Computed values

RPBE at r²SCAN's lattice predicts that carbon incorporated on the oxygen sublattice complexed with calcium incorporated on the aluminum sublattice (C_O–Ca_Al) in alpha-aluminum oxide (R-3c) (C1 geometry, q = +1) has a mean distance from C to 2 O neighbours (for the defect's C, 80-site cell, one k-point) of 1.531 Å.

HSE06 at r²SCAN's lattice gives the carbon interstitial (C_i) in monoclinic hafnia (P21/c) (C1 geometry, q = +1) a mean distance from C to 2 O neighbours (for the defect's C) of 1.411 Å.